Crystal & Space group & System & Functional & Remark & Result \\
\hline
YOCl & R-3m & S substituting for Cl, 1 in 8 & MACE-MPA-0 (machine-learned potential) & doubtful: it includes the strain energy of another functional's geometry & substitution energy 2.62 eV \\
Ba2SrAg & R3m & (11-20) surface, 9.0 Å film & r2SCAN+D3(BJ)-ATM & - & work function 2.42 eV \\
Co$_2$SrSb$_2$ & #139 & - & HSE06 & - & net moment 0.67 μB/atom \\
(101) ZnAg$_4$Ca$_5$ surface & #123 & 7.2 Å thick & HSE06 & - & calculated band gap 0.00 eV \\
Al$_3$Co$_2$Nb & #123 & neutral Nb-on-Al antisite defect (8-fold site), 24 atoms per supercell & HISS & - & density of states within about 0.4 eV of the Fermi level 0.356 states/eV per atom \\
ZrHfN & #10 & - & LDA & - & density of states within about 0.4 eV of the Fermi level 0.726 states/eV per atom \\
AuPd$_2$Te$_6$ & #162 & - & PET-OMAD-S (machine-learned potential) & - & energy of formation -0.26 eV/atom \\
In4Ga3P6As & R3m & Sb substituting for P (site 1 of 6), 1 in 18 & r2SCAN+rVV10 & - & substitution energy 0.36 eV \\
ZrYSb & #139 & Ga-on-Sb substitution, 1/10 substitution & HSE06 & - & density of states within about 0.4 eV of the Fermi level 0.819 states/eV per atom \\
triclinic NbBiO$_4$ & - & Hf-on-Nb substitution (site 2 of 2), 1/4 substitution & r²SCAN & doubtful & substitution energy -0.04 eV \\
PtSi & - & (101)-oriented slab, t ≈ 8 Å, outermost Pt atoms replaced with Pd & PBEsol & - & mean distance to the nearest neighbour 2.371 Å; height between the outermost atoms 7.220 Å; distance from a replaced site to the nearest atom of the rest of the film 2.340 Å \\
ordered Sn$_{0.2}$Ge$_{0.8}$ & #8 & In-on-Sn substitution (site 1 of 2), 1/6 substitution & r²SCAN & - & lattice constant a 13.72 Å; lattice constant b 4.115 Å; lattice constant c 10.18 Å; mean distance from the doped site to its 4 nearest neighbours 2.610 Å; change in volume per atom -0.138 % \\